DFT results

When C12H15N3O (space group P-1) is calculated with r2SCAN+rVV10, the incompressibility is 12 GPa.
When LaFeCuAl5 (space group Imm2) is calculated with r²SCAN, the incompressibility is 91 GPa.
We ran r²SCAN on BaTe3O8 (space group C2/c) and found that its incompressibility is 39 GPa.
We ran r²SCAN on Sc3Ru2PdGa3 (space group P-62m) and found that its incompressibility is 129 GPa.
When Y3ScSb4 (space group Cmmm) is calculated with r2SCAN+rVV10, the incompressibility is 67 GPa.
We ran r²SCAN on La2AgIn2 (space group C2/m) and found that its incompressibility is 54 GPa.
We ran r²SCAN on HfCuAuIn (space group F-43m) and found that its incompressibility is 141 GPa.
We ran r²SCAN on GaSbO3 (space group Cc) and found that its incompressibility is 42 GPa.
When Hf4PdAg (space group P4/mmm) is calculated with r²SCAN, the incompressibility is 131 GPa.
We ran r²SCAN on SrPdGe (space group P2_1/c) and found that its incompressibility is 52 GPa.
When MgCoCr4O8 (space group F-43m) is calculated with r2SCAN+U, the incompressibility is 192 GPa.
When W3Al2Si4 (space group C2) is calculated with r²SCAN, the incompressibility is 215 GPa.
When C11H10ClCuN3O2 (space group P-1) is calculated with r2SCAN+rVV10, the incompressibility is 16 GPa.
We ran r²SCAN on PdS2O7 (space group P2_1/c) and found that its incompressibility is 30 GPa.
When Y5Sc5Sn6 (space group Amm2) is calculated with r²SCAN, the incompressibility is 71 GPa.
We ran r²SCAN on ZrNi4Sn (space group F-43m) and found that its incompressibility is 180 GPa.